DFT results

CuNa$_{2}$O$_{12}$P$_{4}$ (space group No. 15) was studied in DFT (r2SCAN) (remark: the magnetic order is undecided), where its magnetic moment per atom equals 0.05 μB per atom.
AuCs$_{6}$PoSb (space group No. 44) was studied in r²SCAN+rVV10, where its magnetic moment per atom equals 0.00 μB per atom.